Calculated properties

At the r²SCAN level, C substituting for N (next to 3 Nb and 3 Ta) in TaNbVN3 (P3m1) (8.33% C) shows a DOS within ~0.4 eV of EF of 0.270 states/eV per atom.

According to r²SCAN, barium at the rubidium position (Ba_Rb) in Cs₄RbCuO₂Se (P4/mmm) (1 in 4) has a substitutional energy of -0.56 eV.

According to r2SCAN+rVV10, YMn₂Ga₄(101) (I4/mmm) (4.0 Å film) has an electron work function of 4.64 eV.

According to r²SCAN, Co₂Ag₃Cu (P3m1) has a bulk modulus B0 of 132 GPa.

At the optPBE-vdW level, a neutral tin monovacancy (V_Sn) (site 4 of 5) in Au₄AgCu₂Sn₅ (P3m1) (36-atom cell, from the pure elements) (remark: doubtful: it includes the strain energy of another functional's geometry) shows an E_f of 0.66 eV.

According to SevenNet-0 (machine-learned potential), HfZrTiNi₄AsP₃ (Pm) has a V/N of 14.6 Å³ per atom.

According to mBEEF, MgMnAu₂(110) (P4/mmm) (6.8 Å film) (remark: doubtful: it includes the strain energy of another functional's geometry) has a γ_surf of 0.96 J/m2.

According to GGA-PBEsol, Co substituting for Hg in HgTe (P3221) (8.33% Co) has a unit-cell edge length a of 4.477 Å, a c lattice constant of 10.11 Å, a doped-site bond distance d_avg, averaged over the 2 nearest neighbours of 2.517 Å and a ΔV/V (per-atom volumes) of -2.626 %.

At the r²SCAN level, the (10-10) surface of CaCu2Ge (P63/mmc) (3.6 Å film) shows a γ_surf of 1.33 J/m2.

At the r²SCAN level, bismuth at the lead position (Bi_Pb) in La₂PbTiO₆ (R3) (1 in 4) shows a unit-cell edge length a of 5.937 Å, a c lattice constant of 15.27 Å, a doped-site bond distance d_avg, averaged over the 3 nearest neighbours of 2.267 Å and a ΔV/V (per-atom volumes) of 0.145 %.

According to r²SCAN, Hf₃TiP₄(11-20) (P3m1) (5.4 Å film) has a γ_surf of 1.82 J/m2.

At the HSE level, palladium at the nickel position (Pd_Ni) (site 2 of 2) in MnNi₆Sb (P-6m2) (1 in 18) (remark: not the ground state) shows a DOS within ~0.4 eV of EF of 0.305 states/eV per atom, a spin polarisation of the electronic states near the Fermi level of -21.43 %, a total spin moment ms of the cell of 22.49 Bohr magnetons and a largest on-site spin moment of 4.098 Bohr magnetons.